C6H14N4O4Se2 (#2) / rVV10 / lowest zone-centre optic mode frequency (negative when imaginary): 48.41 1/cm